First-principles data

Crystal	Symmetry	lab value	Functional	Energy of formation [eV/atom]
UN	Fm-3m	formation enthalpy = -294.6 kJ/mol (298 K)	AM05	-1.26